Simulation summary

Compound & Symmetry & System & Theory & Remark & Result \\
\hline
fergusonite terbium tantalate & - & Cl-on-O substitution (Cl_O), 8f site at (0.16, 0.29, 0.66), most favorable growth conditions for the defect & r²SCAN with HSE06 band edges & further charges may be stable & formation energy (charge +1, Fermi level at VBM) -1.66 eV; formation energy (charge 0, Fermi level at VBM) 2.59 eV; formation energy (charge -1, Fermi level at VBM) 7.36 eV \\
rhombohedral BiI3 & R-3 & Eu on Bi's site, in equilibrium with the phases into which the crystal would decompose & r²SCAN+rVV10 with HSE06 band edges & further charges may be stable & formation energy (charge +2, Fermi level at VBM) 1.19 eV; formation energy (charge +1, Fermi level at VBM) 0.90 eV; formation energy (charge 0, Fermi level at VBM) 0.79 eV; formation energy (charge -1, Fermi level at VBM) 2.07 eV \\
orthorhombic arsenic(V) oxide & - & S-on-O substitution (S_O), 4a site (0.21, 0.22, 0.25), in equilibrium with the host's decomposition products & r²SCAN with HSE06 band edges & - & formation energy (charge +1, Fermi level at VBM) 2.52 eV; formation energy (charge 0, Fermi level at VBM) 3.84 eV \\
CdGaPS & R3m & F on S's site, in the growth that favours it most & r²SCAN with HSE06 band edges & further charges may be stable & formation energy (charge +1, Fermi level at VBM) -0.53 eV; formation energy (charge 0, Fermi level at VBM) 1.08 eV; formation energy (charge -1, Fermi level at VBM) 2.50 eV \\